## (Zn, Ti) co-doped layered hexagonal Al0.67Sc0.33N with 2.08% Zn and 2.08% Ti on the cation sites, layers held flat, stress-free, one quasi-random Al30Sc16TiZnN48 cell
DFT (r2SCAN) results
remark: not checked against measurements
energy relative to the wurtzite phase: 74.4 meV per formula unit

## zinc blende boron phosphide, Cu atom occupying a B lattice site, charge -2, no free-carrier scattering, 1e20 defects/cm³
r2SCAN + T-matrix and Boltzmann transport results
remark: this method missed its lab check on dopants that give free carriers
average defect scattering rate of 1.5 THz phonons from the force-constant difference alone: 0.037 ns⁻¹
average defect scattering rate of 2 THz phonons from the force-constant difference alone: 0.12 ns⁻¹
average defect scattering rate of 3 THz phonons from the force-constant difference alone: 0.63 ns⁻¹
average defect scattering rate of 4 THz phonons from the force-constant difference alone: 2.3 ns⁻¹
average defect scattering rate of 6 THz phonons from the force-constant difference alone: 31 ns⁻¹
average defect scattering rate of 8 THz phonons from the force-constant difference alone: 120 ns⁻¹